First-principles data

Formula	Symmetry	Case	Method	Volume [Å³ per atom]
rhombohedral tin bismuth niobium oxide Sn2BiNbO6	No. 146	-	r²SCAN+rVV10	17.6
RbO2Cl	Cmcm	-	r²SCAN+D4	19.7
tetragonal Mg-Sc-Ag compound Mg2ScAg	No. 99	-	DFT (LDA)	19.5
tetragonal zinc silver antimonide ZnAgSb	No. 129	-	hybrid DFT (HSE06)	20.8
BaSrBiBr	R-3m	-	DFT-PBEsol	40.6
cubic cesium sodium cadmium fluoride Cs2NaCdF6	No. 225	-	hybrid DFT (HSE06)	18.3
rhombohedral Pb6CdSTe6	No. 160	biaxially strained by -0.75% in the (0001) plane	MACE-MPA-0 (machine-learned potential)	32.9
cubic AlB3N4	No. 215	ε_[111] = -3%, uniaxial	GFN1-xTB (tight binding)	7.1
monoclinic cesium sodium silver fluoride Cs2Na3AgF6	No. 5	-	SevenNet-l3i5 (machine-learned potential)	18.8
tetragonal Pd-Co compound PdCo8	No. 139	-	EAM (force field)	11.7
orthorhombic WSi2C3	No. 44	ε_[001] = +1.5%, uniaxial	PET-OMat-S (machine-learned potential)	11.4
orthorhombic Nb-Mo compound NbMo	No. 74	-	MACE-MPA-0 (machine-learned potential)	16.8